{"compound": "SiO2 on Si0.75Ge0.25(110) strained to Si", "system": "Si dangling bond (backed by three Si, a centre of the Pb family) with added SH near the interface, 0.8 Å into the Si0.75Ge0.25 from interface 2", "method": "HISS", "remark": "one site in one model; shallow levels aren't counted; a lower structure may be missing", "stable charge across the gap of Si0.75Ge0.25 [e]": 0.00}